Simulation summary

With B2GP-PLYP-D3(BJ)//ωB97X-D3(BJ), we obtain for the gas-phase dissociative ionization e⁻ + CH2NHMe → MeN=CH2 + H⁺ + 2 e⁻ (parent molecule: methylaminomethyl radical) (remark: not checked against measurements) a thermochemical threshold E_th(0 K) of 15.04 eV.

Calculations on the gas-phase dissociative ionization e⁻ + AlH2(OEt) → AlH2⁺ + OEt + 2 e⁻ with ωB97M-V//ωB97X-D3(BJ) (remark: not checked against measurements; a structure keeps a stray imaginary mode) yield a thermochemical threshold E_th(0 K) of 11.91 eV.

With r²SCAN-D4//ωB97X-D3(BJ), we obtain for the gas-phase dissociative ionization e⁻ + Zn(SH) → Zn + SH⁺ + 2 e⁻ (remark: not checked against measurements) a thermochemical threshold E_th(0 K) of 11.78 eV.

With CCSD(T)//ωB97X-D3(BJ), we obtain for the gas-phase ion-pair dissociation e⁻ + MoF₂Cl₃ → MoF₂Cl₂⁺ + Cl⁻ + e⁻ (remark: not checked against measurements; some of this molecule's thresholds have a large triples correction) a thermochemical threshold E_th(0 K) of 7.82 eV.

With B2GP-PLYP-D3(BJ)//ωB97X-D3(BJ), we obtain for the appearance of F⁺ from gaseous PtF₂ under electron impact (co-products: PtF + 2 e⁻) (remark: not checked against measurements) a thermochemical threshold E_th(0 K) of 21.82 eV.

Calculations on the gas-phase dissociative ionization e⁻ + SiF3(NH3) → SiF2(NH3)⁺ + F + 2 e⁻ with ωB97M-V//ωB97X-D3(BJ) (remark: not checked against measurements) yield a thermochemical threshold E_th(0 K) of 12.24 eV.

Calculations on the polar dissociation of an isolated Si(GeH₃)F₃ molecule to SiF₃⁻ and GeH₃⁺ by electron impact with B2GP-PLYP-D3(BJ)//ωB97X-D3(BJ) (remark: not checked against measurements) yield a thermochemical threshold E_th(0 K) of 8.99 eV.

Calculations on the gas-phase dissociative ionization e⁻ + InEt(hmds) → In(hmds)⁺ + C2H5 + 2 e⁻ (hmds: bis(trimethylsilyl)amido) with r²SCAN-D4//ωB97X-D3(BJ) (remark: not checked against measurements) yield a thermochemical threshold E_th(0 K) of 7.91 eV.

Calculations on the gas-phase dissociative ionization e⁻ + (CF3)2CHOH → CF3CH(CF2)OH⁺ + F + 2 e⁻ (parent molecule: hexafluoroisopropanol) with PBE0-D3(BJ)//ωB97X-D3(BJ) yield a thermochemical threshold E_th(0 K) of 13.50 eV.

With r²SCAN-D4//ωB97X-D3(BJ), we obtain for the gas-phase dissociative electron attachment e⁻ + SiH2(OMe2) → SiH(OMe2)⁻ (as loosely held pieces) + H (remark: not checked against measurements) a thermochemical threshold E_th(0 K) of 2.35 eV.

With ωB97M-V//ωB97X-D3(BJ), we obtain for the gas-phase dissociative ionization e⁻ + SiH2MeCl → SiH2Cl + CH3⁺ + 2 e⁻ (remark: not checked against measurements) a thermochemical threshold E_th(0 K) of 13.67 eV.

Calculations on the gas-phase dissociative electron attachment e⁻ + GeMeCl3 → GeMeCl2 + Cl⁻ with ωB97M-V//ωB97X-D3(BJ) (remark: not checked against measurements) yield a thermochemical threshold E_th(0 K) of 0.43 eV.

Calculations on the gas-phase dissociative ionization e⁻ + TiF4(NCMe) → TiF4 + MeCN⁺ + 2 e⁻ (NCMe: acetonitrile) with PBE0-D3(BJ)//ωB97X-D3(BJ) (remark: not checked against measurements) yield a thermochemical threshold E_th(0 K) of 12.28 eV.

Calculations on the gas-phase dissociative electron attachment e⁻ + BMeF → BMe + F⁻ with r²SCAN-D4//ωB97X-D3(BJ) (remark: not checked against measurements) yield a thermochemical threshold E_th(0 K) of 3.07 eV.

Calculations on the gas-phase DI channel e⁻ + BBrI₂ → 2e⁻ + BI₂⁺ + Br with ωB97M-V//ωB97X-D3(BJ) (remark: not checked against measurements) yield a thermochemical threshold E_th(0 K) of 10.93 eV.

With B2GP-PLYP-D3(BJ)//ωB97X-D3(BJ), we obtain for the gas-phase dissociative electron attachment e⁻ + SnH3Me → SnH2Me + H⁻ (remark: not checked against measurements) a thermochemical threshold E_th(0 K) of 2.65 eV.

With ωB97M-V//ωB97X-D3(BJ), we obtain for the gas-phase electron-impact dissociative ionization P(SH) + e⁻ → SH⁺ + P + 2e⁻ (remark: not checked against measurements; a ground state's spin is unsure) a thermochemical threshold E_th(0 K) of 13.18 eV.

With ωB97M-V//ωB97X-D3(BJ), we obtain for the appearance of I⁺ from gaseous FeI₂ under electron impact (co-products: FeI + 2 e⁻) (remark: not checked against measurements; includes a large, rough spin-orbit shift; a ground state's spin is unsure) a thermochemical threshold E_th(0 K) of 13.75 eV.

With ωB97M-V//ωB97X-D3(BJ), we obtain for the gas-phase dissociative ionization e⁻ + RuCp(CO) → RuCp + CO⁺ + 2 e⁻ (remark: not checked against measurements) a thermochemical threshold E_th(0 K) of 16.36 eV.

Calculations on the gas-phase dissociative electron attachment e⁻ + BMe(NMe2)2 → B(NMe2)2 + CH3⁻ with r²SCAN-D4//ωB97X-D3(BJ) (remark: not checked against measurements) yield a thermochemical threshold E_th(0 K) of 4.04 eV.

With CCSD(T)//ωB97X-D3(BJ), we obtain for dissociative electron capture by gaseous CH₂FCl to give CH₂Cl + F⁻ (remark: not checked against measurements) a thermochemical threshold E_th(0 K) of 1.32 eV.

With B2GP-PLYP-D3(BJ)//ωB97X-D3(BJ), we obtain for e + RuH → Ru+ + H- + e (ion-pair production, gas phase) (remark: not checked against measurements; includes a large, rough spin-orbit shift; an atom's spin-orbit lowering may be too small) a thermochemical threshold E_th(0 K) of 9.17 eV.

With r²SCAN-D4//ωB97X-D3(BJ), we obtain for the gas-phase dissociative ionization e⁻ + ZnCl2(CO) → ZnCl(CO) + Cl⁺ + 2 e⁻ (remark: not checked against measurements; a ligand is only loosely held, with no true bond) a thermochemical threshold E_th(0 K) of 17.49 eV.

With ωB97M-V//ωB97X-D3(BJ), we obtain for the gas-phase dissociative electron attachment e⁻ + MgEtCl → MgCl⁻ + C2H5 (remark: not checked against measurements) a thermochemical threshold E_th(0 K) of 0.87 eV.